Simulation summary

HSE06-D3(BJ)//r2SCAN+rVV10 predicts that the reaction PH2* → PH* + H* (decomposition of an adsorbed fragment; the group's H moves to a surface Si atom that is two bonds from its site, and its P atom bonds to a surface Si atom that is two bonds from its site) at the two atoms of one dimer (Si-PH2 and Si-H) on otherwise clean Si(001)-2×1 with in-plane strain ε∥ = +3.0% (2.51 nm² cell) (remark: r2SCAN+rVV10 missed its lab check on barriers; a bare dimer is flat rather than buckled in some state; a spin crossing wasn't calculated; on this stretched face a flat dimer may be lower) has an activation barrier (largest rise from a minimum to a saddle) of 1.02 eV.
rev-vdW-DF2//r2SCAN+rVV10 gives the reaction O-In(acac)2* + H2O → O-In(OH)(acac)* + Hacac (co-reactant's ligand exchange; following O-H* + In(acac)3 → O-In(acac)2* + Hacac; the grafted In is bonded to one O and one OH of the surface) on OH-covered wurtzite ZnO(0001) with 5.6 bridging OH groups per nm² (1.08 nm² cell) (remark: r2SCAN+rVV10 missed its lab check on barriers; a lower path may exist; the polar slab has an unscreened field) an activation barrier (largest rise from a minimum to a saddle) of 0.90 eV, a transition-state energy (relative to the separated reactants) of -0.14 eV, a reverse barrier (from an intermediate) of 0.89 eV and an overall barrier (largest rise from any state to a later one, desorption included) of 1.64 eV.